Relaxed structures from a DFT study of SiMe4 adsorbed on bare TiN(111), ending in Ti

They can include metastable forms and reference structures, such as a clean host or a free molecule. Learned potentials proposed many of the starting structures, and made any amorphous part.

A slab (C4H12N36O12SiTi48, net moment 6.9 μB), relaxed in r2SCAN+rVV10 with the first 48 atoms held:
113
Lattice="10.3475 0 0 -5.1737 8.9612 0 0 0 29" pbc="T T F"
O 1.725 0 5
O 6.898 0 5
O -0.862 1.494 5
O 4.311 1.494 5
O 1.725 2.987 5
O 6.898 2.987 5
O -0.862 4.481 5
O 4.311 4.481 5
O -3.449 5.974 5
O 1.725 5.974 5
O -0.862 7.468 5
O 4.311 7.468 5
Ti 3.449 0 5.95
Ti 8.623 0 5.95
Ti 0.862 1.494 5.95
Ti 6.036 1.494 5.95
Ti -1.725 2.987 5.95
Ti 3.449 2.987 5.95
Ti 0.862 4.481 5.95
Ti 6.036 4.481 5.95
Ti -1.725 5.974 5.95
Ti 3.449 5.974 5.95
Ti -4.311 7.468 5.95
Ti 0.862 7.468 5.95
N 0 0 7.17
N 5.174 0 7.17
N 2.587 1.494 7.17
N 7.761 1.494 7.17
N 0 2.987 7.17
N 5.174 2.987 7.17
N -2.587 4.481 7.17
N 2.587 4.481 7.17
N 0 5.974 7.17
N 5.174 5.974 7.17
N -2.587 7.468 7.17
N 2.587 7.468 7.17
Ti 1.725 0 8.389
Ti 6.898 0 8.389
Ti -0.862 1.494 8.389
Ti 4.311 1.494 8.389
Ti 1.725 2.987 8.389
Ti 6.898 2.987 8.389
Ti -0.862 4.481 8.389
Ti 4.311 4.481 8.389
Ti -3.449 5.974 8.389
Ti 1.725 5.974 8.389
Ti -0.862 7.468 8.389
Ti 4.311 7.468 8.389
N 3.451 0.005 9.63
N 8.625 0.005 9.63
N 0.865 1.497 9.63
N 6.037 1.497 9.626
N -1.724 2.991 9.63
N 3.45 2.99 9.63
N 0.864 4.483 9.626
N 6.039 4.484 9.63
N -1.723 5.976 9.63
N 3.452 5.976 9.629
N -4.309 7.471 9.626
N 0.863 7.471 9.629
Ti 2.586 7.467 10.836
Ti -0.001 0.001 10.872
Ti 5.176 0.002 10.871
Ti 2.588 1.495 10.876
Ti 7.762 1.493 10.872
Ti 0 2.987 10.863
Ti 5.173 2.988 10.861
Ti -2.587 4.482 10.876
Ti 2.587 4.486 10.872
Ti 0.004 5.977 10.872
Ti 5.174 5.977 10.871
Ti -2.586 7.468 10.861
N 1.732 0.005 12.087
N 6.902 0.002 12.086
N -0.855 1.506 12.08
N 4.312 1.503 12.087
N 1.725 2.988 12.088
N 6.898 2.996 12.087
N -0.861 4.481 12.088
N 4.318 4.479 12.082
N -3.442 5.98 12.087
N 1.729 5.982 12.085
N -0.867 7.473 12.082
N 4.311 7.472 12.086
Ti 3.469 0.008 13.216
Ti 8.628 0.012 13.194
Ti 0.86 1.493 13.217
Ti 6.033 1.515 13.208
Ti 3.452 3.01 13.217
Ti 8.623 2.985 13.216
Ti 0.861 4.48 13.207
Ti 6.033 4.502 13.216
Ti -1.706 5.988 13.216
Ti 3.453 5.985 13.195
Ti -4.292 7.475 13.208
Ti 0.869 7.474 13.195
H 2.006 6.528 14.791
H 3.718 7.453 14.791
H 2.063 8.475 14.789
C 2.596 7.487 15.055
Si 2.594 7.489 16.971
H 8.752 0.793 17.124
H 2.368 5.028 17.122
H 4.065 5.505 17.13
H 0.14 7.21 17.124
H 4.839 8.522 17.122
H 0.578 8.917 17.118
C 3.073 5.771 17.504
C 0.867 7.934 17.501
C 3.843 8.763 17.502
H 3.089 5.691 18.594
H 0.787 7.96 18.591
H 3.903 8.821 18.592

A slab (C4H12N36O12SiTi48, net moment 1.6 μB), relaxed in r2SCAN+rVV10 with the first 48 atoms held:
113
Lattice="10.3475 0 0 -5.1737 8.9612 0 0 0 29" pbc="T T F"
O 1.725 0 5
O 6.898 0 5
O -0.862 1.494 5
O 4.311 1.494 5
O 1.725 2.987 5
O 6.898 2.987 5
O -0.862 4.481 5
O 4.311 4.481 5
O -3.449 5.974 5
O 1.725 5.974 5
O -0.862 7.468 5
O 4.311 7.468 5
Ti 3.449 0 5.95
Ti 8.623 0 5.95
Ti 0.862 1.494 5.95
Ti 6.036 1.494 5.95
Ti -1.725 2.987 5.95
Ti 3.449 2.987 5.95
Ti 0.862 4.481 5.95
Ti 6.036 4.481 5.95
Ti -1.725 5.974 5.95
Ti 3.449 5.974 5.95
Ti -4.311 7.468 5.95
Ti 0.862 7.468 5.95
N 0 0 7.17
N 5.174 0 7.17
N 2.587 1.494 7.17
N 7.761 1.494 7.17
N 0 2.987 7.17
N 5.174 2.987 7.17
N -2.587 4.481 7.17
N 2.587 4.481 7.17
N 0 5.974 7.17
N 5.174 5.974 7.17
N -2.587 7.468 7.17
N 2.587 7.468 7.17
Ti 1.725 0 8.389
Ti 6.898 0 8.389
Ti -0.862 1.494 8.389
Ti 4.311 1.494 8.389
Ti 1.725 2.987 8.389
Ti 6.898 2.987 8.389
Ti -0.862 4.481 8.389
Ti 4.311 4.481 8.389
Ti -3.449 5.974 8.389
Ti 1.725 5.974 8.389
Ti -0.862 7.468 8.389
Ti 4.311 7.468 8.389
N 3.44 0.003 9.627
N 8.625 0.002 9.632
N 0.869 1.494 9.634
N 6.037 1.491 9.63
N -1.716 2.975 9.627
N 3.465 3.001 9.626
N 0.87 4.484 9.627
N 6.047 4.483 9.626
N -1.731 5.969 9.629
N 3.456 5.989 9.624
N -4.311 7.474 9.627
N 0.847 7.469 9.62
Ti -0.01 5.97 10.85
Ti 0.009 0.011 10.875
Ti 2.617 1.515 10.852
Ti 7.767 1.482 10.881
Ti 0.009 2.989 10.857
Ti 5.202 2.991 10.86
Ti 7.783 4.438 10.879
Ti 2.609 4.509 10.857
Ti 5.184 5.98 10.868
Ti -2.594 7.47 10.867
Ti 2.559 7.466 10.856
Ti -0.023 8.959 10.862
N 1.713 -0.001 12.044
N 4.32 7.469 12.031
N -0.843 1.479 12.096
N 4.308 1.494 12.102
N 6.925 2.939 12.09
N 1.753 3.016 12.06
N -0.831 4.459 12.069
N 4.342 4.533 12.07
N -3.445 5.975 12.085
N 1.736 5.999 12.072
N -0.931 7.488 12.083
N 1.695 8.959 12.08
Ti 0.806 7.457 13.139
Ti 6.014 1.499 13.194
Ti -1.688 2.939 13.232
Ti 3.485 3.027 13.155
Ti 0.872 4.499 13.169
Ti 6.055 4.469 13.158
Ti -1.73 5.97 13.165
Ti 3.293 0.041 13.312
Ti 0.945 1.513 13.27
Ti 3.488 6.085 13.29
Ti 3.389 8.879 13.272
Ti 5.991 7.471 13.469
H 2.673 1.734 14.134
H 0.081 3.078 14.139
H 5.328 5.792 14.159
H -2.513 7.32 14.177
H 2.299 7.539 14.151
C 4.255 7.509 14.736
C 1.39 0.215 14.82
C 8.627 1.386 14.964
H 8.919 2.353 15.411
Si 10.034 0.079 15.528
H 3.827 6.798 15.465
H 2.146 0.2 15.617
H 7.768 1.039 15.564
C 10.022 0.072 17.395
H 0.022 1.032 17.782
H 5.508 8.248 17.768
H 3.839 8.853 17.773

A slab (C4H12N36O12SiTi48, net moment 5 μB), relaxed in rev-vdW-DF2 with the first 48 atoms held:
113
Lattice="10.362 0 0 -5.181 8.9737 0 0 0 29.0406" pbc="T T F"
O 1.727 0 5.007
O 6.908 0 5.007
O -0.863 1.496 5.007
O 4.317 1.496 5.007
O 1.727 2.991 5.007
O 6.908 2.991 5.007
O -0.863 4.487 5.007
O 4.317 4.487 5.007
O -3.454 5.982 5.007
O 1.727 5.982 5.007
O -0.863 7.479 5.007
O 4.317 7.479 5.007
Ti 3.454 0 5.958
Ti 8.635 0 5.958
Ti 0.863 1.496 5.958
Ti 6.045 1.496 5.958
Ti -1.727 2.991 5.958
Ti 3.454 2.991 5.958
Ti 0.863 4.487 5.958
Ti 6.045 4.487 5.958
Ti -1.727 5.982 5.958
Ti 3.454 5.982 5.958
Ti -4.317 7.479 5.958
Ti 0.863 7.479 5.958
N 0 0 7.18
N 5.181 0 7.18
N 2.591 1.496 7.18
N 7.772 1.496 7.18
N 0 2.991 7.18
N 5.181 2.991 7.18
N -2.591 4.487 7.18
N 2.591 4.487 7.18
N 0 5.982 7.18
N 5.181 5.982 7.18
N -2.591 7.479 7.18
N 2.591 7.479 7.18
Ti 1.727 0 8.401
Ti 6.908 0 8.401
Ti -0.863 1.496 8.401
Ti 4.317 1.496 8.401
Ti 1.727 2.991 8.401
Ti 6.908 2.991 8.401
Ti -0.863 4.487 8.401
Ti 4.317 4.487 8.401
Ti -3.454 5.982 8.401
Ti 1.727 5.982 8.401
Ti -0.863 7.479 8.401
Ti 4.317 7.479 8.401
N 3.456 0.002 9.64
N 8.634 0.002 9.642
N 0.867 1.497 9.643
N 6.049 1.504 9.641
N -1.724 2.997 9.642
N 3.456 2.992 9.642
N 0.869 4.484 9.641
N 6.047 4.492 9.642
N -1.725 5.986 9.639
N 3.453 5.986 9.643
N 0.865 7.481 9.64
N 6.04 7.481 9.641
Ti 5.187 0.011 10.87
Ti 2.593 1.495 10.884
Ti 7.772 1.5 10.884
Ti 0.003 2.99 10.883
Ti 5.184 2.994 10.884
Ti -2.589 4.49 10.884
Ti 2.59 4.484 10.883
Ti 0.006 5.975 10.869
Ti 5.179 5.985 10.883
Ti -2.6 7.479 10.869
Ti 2.589 7.48 10.884
Ti 5.178 8.972 10.883
N 6.907 0.013 12.109
N -0.861 1.499 12.12
N 4.329 1.501 12.109
N 1.733 2.989 12.115
N 6.914 3.002 12.115
N -0.853 4.489 12.109
N 4.319 4.491 12.12
N -3.458 5.993 12.109
N 1.727 5.978 12.11
N -0.861 7.483 12.086
N 4.313 7.482 12.115
N -3.458 8.971 12.11
Ti 8.628 0.008 13.223
Ti 0.873 1.494 13.22
Ti 6.053 1.51 13.215
Ti -1.716 3.008 13.223
Ti 3.465 2.989 13.223
Ti 0.872 4.486 13.214
Ti 6.053 4.505 13.223
Ti -1.717 6 13.212
Ti 3.448 5.99 13.22
Ti -4.323 7.486 13.214
Ti 0.855 7.487 13.214
Ti -1.715 8.971 13.214
H -0.298 6.493 14.701
H -2 7.479 14.7
H -0.295 8.461 14.701
C -0.865 7.476 15.036
Si -0.867 7.475 16.951
H 6.195 0.125 17.129
H 4.626 0.966 17.129
H -0.401 5.034 17.122
H 1.112 5.971 17.126
H -3.158 6.512 17.121
H -3.214 8.291 17.123
C 5.16 0.078 17.504
C 0.076 5.952 17.5
C -2.657 7.418 17.499
H 5.193 0.141 18.602
H 0.112 5.888 18.598
H -2.731 7.414 18.597

A slab (C4H12N36O12SiTi48, net moment 4.9 μB), relaxed in vdW-DF2 with the first 48 atoms held:
113
Lattice="10.6041 0 0 -5.3021 9.1834 0 0 0 29.7192" pbc="T T F"
O 1.768 0 5.124
O 7.069 0 5.124
O -0.883 1.531 5.124
O 4.418 1.531 5.124
O 1.768 3.061 5.124
O 7.069 3.061 5.124
O -0.883 4.592 5.124
O 4.418 4.592 5.124
O -3.535 6.122 5.124
O 1.768 6.122 5.124
O -0.883 7.653 5.124
O 4.418 7.653 5.124
Ti 3.534 0 6.098
Ti 8.837 0 6.098
Ti 0.883 1.531 6.098
Ti 6.186 1.531 6.098
Ti -1.768 3.061 6.098
Ti 3.534 3.061 6.098
Ti 0.883 4.592 6.098
Ti 6.186 4.592 6.098
Ti -1.768 6.122 6.098
Ti 3.534 6.122 6.098
Ti -4.418 7.653 6.098
Ti 0.883 7.653 6.098
N 0 0 7.348
N 5.302 0 7.348
N 2.651 1.531 7.348
N 7.953 1.531 7.348
N 0 3.061 7.348
N 5.302 3.061 7.348
N -2.651 4.592 7.348
N 2.651 4.592 7.348
N 0 6.122 7.348
N 5.302 6.122 7.348
N -2.651 7.653 7.348
N 2.651 7.653 7.348
Ti 1.768 0 8.597
Ti 7.069 0 8.597
Ti -0.883 1.531 8.597
Ti 4.418 1.531 8.597
Ti 1.768 3.061 8.597
Ti 7.069 3.061 8.597
Ti -0.883 4.592 8.597
Ti 4.418 4.592 8.597
Ti -3.535 6.122 8.597
Ti 1.768 6.122 8.597
Ti -0.883 7.653 8.597
Ti 4.418 7.653 8.597
N 3.537 0.001 9.865
N 8.838 0.002 9.862
N 0.886 1.534 9.863
N 6.188 1.534 9.864
N -1.766 3.064 9.862
N 3.535 3.063 9.862
N 0.886 4.593 9.864
N 6.187 4.594 9.862
N -1.765 6.127 9.865
N 3.536 6.126 9.863
N -4.419 7.655 9.864
N 0.883 7.655 9.865
Ti 0.001 0.001 11.131
Ti 5.302 0.001 11.131
Ti 2.651 1.533 11.131
Ti 7.954 1.53 11.132
Ti -0.002 3.062 11.131
Ti 5.301 3.061 11.132
Ti 2.651 4.593 11.131
Ti 7.952 4.591 11.132
Ti 0.001 6.123 11.13
Ti 5.303 6.121 11.131
Ti -2.651 7.653 11.13
Ti 2.653 7.654 11.132
N 1.766 -0.001 12.389
N 7.069 0.008 12.387
N -0.882 1.533 12.397
N 4.426 1.535 12.389
N 1.77 3.062 12.391
N 7.073 3.067 12.391
N -0.877 4.595 12.388
N 4.42 4.595 12.397
N -3.537 6.13 12.389
N 1.767 6.12 12.39
N -0.882 7.657 12.43
N 4.417 7.656 12.391
Ti 3.527 0.032 13.527
Ti 8.831 0.009 13.53
Ti 0.892 1.53 13.528
Ti 6.199 1.553 13.519
Ti -1.757 3.076 13.53
Ti 3.544 3.061 13.53
Ti 0.897 4.582 13.517
Ti 6.193 4.608 13.531
Ti -1.777 6.105 13.526
Ti 3.53 6.13 13.528
Ti 0.915 7.662 13.527
Ti 6.171 7.662 13.517
H -0.438 6.684 15.331
H -1.952 7.742 15.32
H -0.277 8.525 15.321
C -0.89 7.652 15.678
Si -0.896 7.667 17.604
H 3.296 0.72 17.762
H 5.053 0.892 17.783
H -2.278 5.59 17.794
H 0.865 5.905 17.816
H -3.305 7.027 17.796
H 1.593 7.513 17.792
C 4.221 0.282 18.147
C -2.361 6.616 18.165
C 0.748 6.933 18.172
H 4.202 0.36 19.238
H -2.417 6.576 19.257
H 0.812 6.918 19.264

A slab (C4H12N36O12SiTi48), relaxed in rev-vdW-DF2 with the first 48 atoms held:
113
Lattice="10.362 0 0 -5.181 8.9737 0 0 0 29.0406" pbc="T T F"
O 1.727 0 5.007
O 6.908 0 5.007
O -0.863 1.496 5.007
O 4.317 1.496 5.007
O 1.727 2.991 5.007
O 6.908 2.991 5.007
O -0.863 4.487 5.007
O 4.317 4.487 5.007
O -3.454 5.982 5.007
O 1.727 5.982 5.007
O -0.863 7.479 5.007
O 4.317 7.479 5.007
Ti 3.454 0 5.958
Ti 8.635 0 5.958
Ti 0.863 1.496 5.958
Ti 6.045 1.496 5.958
Ti -1.727 2.991 5.958
Ti 3.454 2.991 5.958
Ti 0.863 4.487 5.958
Ti 6.045 4.487 5.958
Ti -1.727 5.982 5.958
Ti 3.454 5.982 5.958
Ti -4.317 7.479 5.958
Ti 0.863 7.479 5.958
N 0 0 7.18
N 5.181 0 7.18
N 2.591 1.496 7.18
N 7.772 1.496 7.18
N 0 2.991 7.18
N 5.181 2.991 7.18
N -2.591 4.487 7.18
N 2.591 4.487 7.18
N 0 5.982 7.18
N 5.181 5.982 7.18
N -2.591 7.479 7.18
N 2.591 7.479 7.18
Ti 1.727 0 8.401
Ti 6.908 0 8.401
Ti -0.863 1.496 8.401
Ti 4.317 1.496 8.401
Ti 1.727 2.991 8.401
Ti 6.908 2.991 8.401
Ti -0.863 4.487 8.401
Ti 4.317 4.487 8.401
Ti -3.454 5.982 8.401
Ti 1.727 5.982 8.401
Ti -0.863 7.479 8.401
Ti 4.317 7.479 8.401
N 3.445 0.004 9.642
N 8.638 0.001 9.644
N 0.869 1.496 9.647
N 6.046 1.493 9.643
N -1.718 2.98 9.641
N 3.469 3.006 9.639
N 0.871 4.49 9.64
N 6.056 4.488 9.639
N -1.734 5.977 9.642
N 3.461 5.995 9.637
N -4.318 7.485 9.639
N 0.848 7.482 9.633
Ti 0.007 0.011 10.893
Ti 5.158 0.001 10.879
Ti 2.618 1.516 10.865
Ti 7.78 1.482 10.89
Ti 0.008 2.992 10.871
Ti 5.205 2.993 10.872
Ti -2.569 4.449 10.89
Ti 2.611 4.514 10.873
Ti -0.01 5.981 10.862
Ti 5.193 5.987 10.879
Ti -2.6 7.48 10.878
Ti 2.566 7.475 10.865
N 4.328 7.478 12.05
N -0.844 1.478 12.12
N 4.318 1.494 12.129
N 6.935 2.947 12.111
N 1.758 3.022 12.087
N -0.837 4.469 12.092
N 4.346 4.539 12.096
N -3.452 5.986 12.113
N 1.74 6.004 12.097
N -0.931 7.501 12.108
N -3.468 8.972 12.065
N 1.695 8.97 12.1
Ti 0.814 7.461 13.149
Ti 6.047 1.505 13.214
Ti -1.688 2.939 13.241
Ti 3.494 3.018 13.165
Ti 0.861 4.5 13.178
Ti 6.054 4.478 13.169
Ti -1.734 5.99 13.178
Ti 3.3 0.04 13.315
Ti 0.945 1.516 13.28
Ti 3.497 6.097 13.294
Ti 3.386 8.895 13.275
Ti 5.994 7.482 13.47
H 2.669 1.729 14.164
H 0.075 3.075 14.176
H 5.351 5.807 14.197
H -2.525 7.34 14.21
H 2.304 7.571 14.183
C 4.251 7.516 14.756
C 1.354 0.232 14.852
C 8.554 1.39 14.971
H 8.862 2.37 15.404
Si 9.999 0.093 15.549
H 3.815 6.795 15.484
H 7.697 1.057 15.596
H 2.107 0.206 15.661
C 9.969 0.104 17.427
H -0.057 1.08 17.808
H 5.462 8.299 17.813
H 3.771 8.887 17.8

A slab (C4H12N36O12SiTi48), relaxed in vdW-DF2 with the first 48 atoms held:
113
Lattice="10.6041 0 0 -5.3021 9.1834 0 0 0 29.7192" pbc="T T F"
O 1.768 0 5.124
O 7.069 0 5.124
O -0.883 1.531 5.124
O 4.418 1.531 5.124
O 1.768 3.061 5.124
O 7.069 3.061 5.124
O -0.883 4.592 5.124
O 4.418 4.592 5.124
O -3.535 6.122 5.124
O 1.768 6.122 5.124
O -0.883 7.653 5.124
O 4.418 7.653 5.124
Ti 3.534 0 6.098
Ti 8.837 0 6.098
Ti 0.883 1.531 6.098
Ti 6.186 1.531 6.098
Ti -1.768 3.061 6.098
Ti 3.534 3.061 6.098
Ti 0.883 4.592 6.098
Ti 6.186 4.592 6.098
Ti -1.768 6.122 6.098
Ti 3.534 6.122 6.098
Ti -4.418 7.653 6.098
Ti 0.883 7.653 6.098
N 0 0 7.348
N 5.302 0 7.348
N 2.651 1.531 7.348
N 7.953 1.531 7.348
N 0 3.061 7.348
N 5.302 3.061 7.348
N -2.651 4.592 7.348
N 2.651 4.592 7.348
N 0 6.122 7.348
N 5.302 6.122 7.348
N -2.651 7.653 7.348
N 2.651 7.653 7.348
Ti 1.768 0 8.597
Ti 7.069 0 8.597
Ti -0.883 1.531 8.597
Ti 4.418 1.531 8.597
Ti 1.768 3.061 8.597
Ti 7.069 3.061 8.597
Ti -0.883 4.592 8.597
Ti 4.418 4.592 8.597
Ti -3.535 6.122 8.597
Ti 1.768 6.122 8.597
Ti -0.883 7.653 8.597
Ti 4.418 7.653 8.597
N 3.53 0.001 9.865
N 8.838 0.003 9.861
N 0.884 1.534 9.86
N 6.183 1.526 9.861
N -1.765 3.062 9.857
N 3.537 3.063 9.867
N 0.889 4.599 9.862
N 6.189 4.593 9.862
N -1.769 6.123 9.867
N 3.537 6.125 9.86
N -4.421 7.656 9.863
N 0.884 7.657 9.864
Ti 0.005 0.008 11.133
Ti 2.64 1.529 11.122
Ti 7.945 1.542 11.108
Ti 5.318 3.049 11.14
Ti 0.005 3.063 11.12
Ti -2.64 4.573 11.144
Ti 2.662 4.607 11.136
Ti 0.005 6.136 11.139
Ti 5.308 6.123 11.129
Ti 2.638 7.639 11.119
Ti -2.672 7.652 11.118
Ti -0.027 9.18 11.14
N 1.767 0 12.377
N 7.058 0.003 12.385
N 4.42 1.548 12.38
N -0.884 1.571 12.353
N 1.769 3.078 12.384
N 7.07 3.065 12.374
N -0.876 4.593 12.386
N 4.433 4.594 12.378
N -3.524 6.106 12.389
N 1.762 6.129 12.396
N -0.898 7.643 12.381
N 4.428 7.625 12.359
Ti 3.575 0.005 13.524
Ti 8.914 0.002 13.478
Ti 6.235 1.552 13.544
Ti 3.527 3.05 13.501
Ti 8.814 3.048 13.539
Ti 0.853 4.569 13.503
Ti 6.15 4.626 13.506
Ti -1.775 6.155 13.504
Ti 0.863 1.491 13.576
Ti 3.509 6.165 13.567
Ti -4.429 7.715 13.599
Ti 0.962 7.663 13.603
H 5.3 0.021 14.489
H 2.676 1.549 14.503
H -0.002 3.08 14.495
H 5.311 6.106 14.495
H -2.618 7.655 14.515
C 2.625 7.634 15.003
C 5.24 9.18 14.994
C 7.947 1.433 15.23
H 2.913 6.689 15.535
H 0.566 0.562 15.706
H 6.924 1.457 15.665
H 8.471 2.302 15.68
Si 3.521 9.018 15.933
C 3.688 8.895 17.806
H 4.213 7.975 18.076
H 9.556 0.56 18.199
H 2.701 8.884 18.275
